Simulation summary

SnS-type GeSe monolayer, at -2% biaxial strain, in a form with no polar shift, on the polar form's lattice by r2SCAN+rVV10 (remark: not checked against measurements; the gap closes away from the polar form, so it's sensitive to the k-mesh) -> total energy with respect to the polar structure 450.55 meV per 4-atom cell
SnS monolayer (SnS structure type), at +4% biaxial strain, in a form with the cell's two metals shifted opposite ways, on the polar form's lattice by r²SCAN (remark: not checked against measurements) -> total energy with respect to the polar structure 111.04 meV per 4-atom cell
SnS-type GeS monolayer, at -1% biaxial strain, in a form with the cell's two metals shifted opposite ways, on the polar form's lattice by r2SCAN+rVV10 (remark: not checked against measurements; the gap closes away from the polar form, so it's sensitive to the k-mesh) -> total energy with respect to the polar structure 253.24 meV per 4-atom cell